First-principles data

According to DFT-HSE06, a 2D sheet of orthorhombic WMoO6 [Amm2, orthorhombic] (2 layers) (remark: doubtful) has a VBM depth below vacuum of 9.67 eV.
According to DFT-PBEsol, the (001) facet of orthorhombic magnesium metasilicate perovskite (9.5 Å film) has a VBM depth below vacuum of 6.69 eV.
At the PBE+D3 level, a sheet of Sn2ZnO3 [P21/m] (2 layers) shows a VBM depth below vacuum of 4.80 eV.
At the DFT-PBEsol level, the (010) facet of monoclinic In3PAsSb [Cm, monoclinic] (6.5 Å film) shows a VBM depth below vacuum of 4.90 eV.
At the DFT (LDA) level, the (110) facet of cubic AlSb (aluminum antimonide) [F-43m, cubic] (8.8 Å film) shows a VBM depth below vacuum of 5.05 eV. In experiments on the (110) surface of AlSb (F-43m), the ionisation energy is 5.22 eV (single crystal, (110) face, 2e+17 carriers per cm³, 300 K, p-type, photoemission threshold).
At the HSE06@PBE level, the (001) facet of scheelite-type zirconium germanate (10.5 Å film) shows a VBM depth below vacuum of 8.84 eV.
According to DFT-PBEsol, the (100) surface of ZrO2 [P42/nmc] (10.8 Å film) has a VBM depth below vacuum of 5.80 eV.
At the HSE06@PBE level, the (001) facet of scheelite calcium tungstate (8.6 Å film) shows a VBM depth below vacuum of 8.85 eV.
At the RPBE level, the (010) facet of monoclinic Ga2Al2P3As [Cm, monoclinic] (3.9 Å film) shows a VBM depth below vacuum of 5.74 eV.
At the DFT (LDA) level, the (11-20) facet of rhombohedral Mg2AsCl [R3m, rhombohedral] (10.9 Å film) shows a VBM depth below vacuum of 4.73 eV.
According to PBE+D3(BJ), the (11-20) facet of rhombohedral Al5AsSb4 [R3m, rhombohedral] (8.6 Å film) has a VBM depth below vacuum of 4.77 eV.
According to HSE06@PBE, the (010) facet of monoclinic PbZnS2 [Cm, monoclinic] (3.7 Å film) has a VBM depth below vacuum of 6.21 eV.